Calculated properties

compound & symmetry & theory & result \\
\hline
X1-neodymium monosilicate & - & DFT-r2SCAN & formation energy -3.56 eV per atom \\
hexagonal Sm3NiGaS7 & P6_3 & DFT-r2SCAN & mean spins with what they induce (Ni) 1.92 μB \\
Ag2MnFe2(PO4)3 & C2/c & r2SCAN+U & electron density of states mass 13 m_e; effective density of conduction states at 300 K 1.1e+21 per cm³; distance to the next conduction band of its spin 0.00 eV; hole mass 9.9 m_e; hole density of states mass 8.3 m_e; effective density of valence states at 300 K 6e+20 per cm³ \\
rhombohedral KSbTe2S6 & R3 & r2SCAN+rVV10 & nearest neighbours (Te–S) 2.36 Å; nearest neighbours (Sb–S) 2.58 Å; nearest neighbours (K–S) 3.21 Å \\